Computed values

Crystal & Space group & Functional & Volume [Å³/atom] \\
\hline
hexagonal Lu2Se & P63/mmc & PBEsol & 24.7 \\